{"formula": "BaMnCm2S5", "sg": "I4/mcm, no. 140", "xc": "DFT-r2SCAN", "mean Bader basin volume (Ba) [Å³]": 26.0, "mean Bader basin volume (Mn) [Å³]": 12.7, "mean Bader basin volume (Cm) [Å³]": 18.9, "mean Bader basin volume (S) [Å³]": 26.5}
{"formula": "Ga2ZnAu", "sg": "P2_1/m, no. 11", "xc": "DFT-r2SCAN", "mean Bader basin volume (Au) [Å³]": 22.9, "mean Bader basin volume (Zn) [Å³]": 14.7, "mean Bader basin volume (Ga) [Å³]": 15.9}
{"formula": "La3Cu2Ag4", "sg": "C2/m", "xc": "DFT-r2SCAN", "mean Bader basin volume (La) [Å³]": 23.4, "mean Bader basin volume (Cu) [Å³]": 20.4, "mean Bader basin volume (Ag) [Å³]": 25.2}
{"formula": "Os7Er4Ge6", "sg": "Im-3m, no. 229", "xc": "DFT-r2SCAN", "mean Bader basin volume (Er) [Å³]": 13.6, "mean Bader basin volume (Os) [Å³]": 19.3, "mean Bader basin volume (Ge) [Å³]": 15.9}
{"formula": "Na3Tl3CrBr8", "sg": "C2/m", "xc": "r²SCAN+U+rVV10", "mean Bader basin volume (Na) [Å³]": 9.6, "mean Bader basin volume (Tl) [Å³]": 32.4, "mean Bader basin volume (Cr) [Å³]": 13.1, "mean Bader basin volume (Br) [Å³]": 39.0}
{"formula": "Pd12Mn3Sb", "sg": "P4/mmm, no. 123", "xc": "DFT-r2SCAN", "mean Bader basin volume (Mn) [Å³]": 10.9, "mean Bader basin volume (Pd) [Å³]": 16.1, "mean Bader basin volume (Sb) [Å³]": 16.6}
{"formula": "Cu2CdSiTeS3", "sg": "Cm", "xc": "DFT-r2SCAN", "mean Bader basin volume (Cu) [Å³]": 14.6, "mean Bader basin volume (Cd) [Å³]": 20.3, "mean Bader basin volume (Si) [Å³]": 8.5, "mean Bader basin volume (Te) [Å³]": 34.2, "mean Bader basin volume (S) [Å³]": 25.5}
{"formula": "Rh4Pt3Zn", "sg": "C2/m", "xc": "DFT-r2SCAN", "mean Bader basin volume (Rh) [Å³]": 14.0, "mean Bader basin volume (Pt) [Å³]": 16.0, "mean Bader basin volume (Zn) [Å³]": 10.1}
{"formula": "Cu2Y3B2N3", "sg": "I4/mmm, no. 139", "xc": "DFT-r2SCAN", "mean Bader basin volume (Y) [Å³]": 13.0, "mean Bader basin volume (Cu) [Å³]": 12.2, "mean Bader basin volume (B) [Å³]": 7.5, "mean Bader basin volume (N) [Å³]": 15.1}
{"formula": "RuLuH4", "sg": "Ama2, no. 40", "xc": "DFT-r2SCAN", "mean Bader basin volume (Lu) [Å³]": 13.1, "mean Bader basin volume (Ru) [Å³]": 17.2, "mean Bader basin volume (H) [Å³]": 5.2}
{"formula": "CuRh5La8", "sg": "I-4, no. 82", "xc": "DFT-r2SCAN", "mean Bader basin volume (La) [Å³]": 24.0, "mean Bader basin volume (Rh) [Å³]": 29.8, "mean Bader basin volume (Cu) [Å³]": 26.9}
{"formula": "InBaSb", "sg": "Pnma, no. 62", "xc": "r²SCAN+rVV10", "mean Bader basin volume (Ba) [Å³]": 30.0, "mean Bader basin volume (In) [Å³]": 31.1, "mean Bader basin volume (Sb) [Å³]": 47.3}
{"formula": "Y7SiSe5", "sg": "Cmcm, no. 63", "xc": "DFT-r2SCAN", "mean Bader basin volume (Y) [Å³]": 17.9, "mean Bader basin volume (Si) [Å³]": 38.3, "mean Bader basin volume (Se) [Å³]": 31.5}
{"formula": "C6H16Cl2CuN8O2S2", "sg": "P2_1/c, no. 14", "xc": "r²SCAN+rVV10", "mean Bader basin volume (Cu) [Å³]": 11.1, "mean Bader basin volume (C) [Å³]": 7.8, "mean Bader basin volume (O) [Å³]": 19.8, "mean Bader basin volume (N) [Å³]": 12.0, "mean Bader basin volume (H) [Å³]": 3.8, "mean Bader basin volume (S) [Å³]": 28.0}
{"formula": "MnRu3Al2", "sg": "Cmmm", "xc": "DFT-r2SCAN", "mean Bader basin volume (Mn) [Å³]": 9.8, "mean Bader basin volume (Ru) [Å³]": 19.9, "mean Bader basin volume (Al) [Å³]": 5.1}
{"formula": "VOCl", "sg": "Pmmn", "xc": "r²SCAN+U+rVV10", "mean Bader basin volume (V) [Å³]": 8.5, "mean Bader basin volume (O) [Å³]": 12.1, "mean Bader basin volume (Cl) [Å³]": 28.6}
{"formula": "Pd5Sr2Ge4", "sg": "Cmce, no. 64", "xc": "DFT-r2SCAN", "mean Bader basin volume (Sr) [Å³]": 19.6, "mean Bader basin volume (Pd) [Å³]": 21.1, "mean Bader basin volume (Ge) [Å³]": 18.9}
{"formula": "24R-SiC", "sg": "R3m", "xc": "DFT-r2SCAN", "mean Bader basin volume (Si) [Å³]": 4.3, "mean Bader basin volume (C) [Å³]": 16.4}
{"formula": "Mg8CoAg2", "sg": "Immm", "xc": "DFT-r2SCAN", "mean Bader basin volume (Mg) [Å³]": 8.4, "mean Bader basin volume (Co) [Å³]": 51.7, "mean Bader basin volume (Ag) [Å³]": 47.5}
{"formula": "Y5ZrN6", "sg": "C2/m", "xc": "DFT-r2SCAN", "mean Bader basin volume (Y) [Å³]": 12.9, "mean Bader basin volume (Zr) [Å³]": 11.7, "mean Bader basin volume (N) [Å³]": 15.5}
{"formula": "Pt7Zr", "sg": "I4/mmm, no. 139", "xc": "DFT-r2SCAN", "mean Bader basin volume (Zr) [Å³]": 11.1, "mean Bader basin volume (Pt) [Å³]": 16.5}
{"formula": "Cu3SrBa2F14", "sg": "C2/c, no. 15", "xc": "DFT-r2SCAN", "mean Bader basin volume (Ba) [Å³]": 23.7, "mean Bader basin volume (Sr) [Å³]": 15.8, "mean Bader basin volume (Cu) [Å³]": 7.4, "mean Bader basin volume (F) [Å³]": 13.3}
{"formula": "Ir3RuY2Si4", "sg": "P-4m2, no. 115", "xc": "DFT-r2SCAN", "mean Bader basin volume (Y) [Å³]": 14.4, "mean Bader basin volume (Ru) [Å³]": 19.1, "mean Bader basin volume (Ir) [Å³]": 24.9, "mean Bader basin volume (Si) [Å³]": 10.9}
{"formula": "SnRu6Sc5", "sg": "Cmmm, no. 65", "xc": "DFT-r2SCAN", "mean Bader basin volume (Sc) [Å³]": 9.9, "mean Bader basin volume (Ru) [Å³]": 21.5, "mean Bader basin volume (Sn) [Å³]": 17.0}